First-principles data

r2SCAN+U predicts that monoclinic FePO₄ has a calculated band gap Eg of 2.95 eV. r²SCAN predicts that Ho₃Pd₈Te₄ (Pm3̄m) (remark: 4f moments left out) has a net spin moment of 0.00 μB per atom. DD-RSH-CAM with spin-orbit coupling gives CaAl₂Se₄ (I422) a calculated Eg^dir − Eg (DD-RSH-CAM) of 0.04 eV. r2SCAN+rVV10 gives SrMnO₂ (P4/mmm) a net spin moment of 0.00 μB per atom.